According to PW6B95-D3(BJ)//ωB97X-D3(BJ), gaseous Ni(acac)2 (acac: acetylacetonate) (remark: a ground state's spin is unsure) has a singlet–triplet gap (E<sub>S</sub> − E<sub>T</sub>) of -3.7 kJ mol⁻¹.

According to r²SCAN ΔSCF on r²SCAN+rVV10 geometries, a Hf atom (in C9H24HfN3; bonded to 3 N, and to Si of the surface) of the adsorbed product of the step Si-H* + Hf(NEtMe)4 → Si-Hf(NEtMe)3* + HNEtMe on hydrogen-passivated Si<sub>0.5</sub>Ge<sub>0.5</sub>(100)-2×1 surface (one H on each dimer atom) (at a coverage of 0.82/nm²) (remark: not checked against measurements; one random arrangement of the alloy; the product may have lower forms; less sure for a transition metal in a compound) has a Hf 4f7/2 XPS chemical shift vs. Hf bonded to 4 N in TEMAHf vapor of -0.12 eV, an initial-state part of the Hf 4f7/2 shift (relative to Hf bonded to 4 N in gaseous Hf(NEtMe)4) of 1.23 eV and a final-state (screening) part of the Hf 4f7/2 shift (relative to Hf bonded to 4 N in gaseous Hf(NEtMe)4) of -1.35 eV.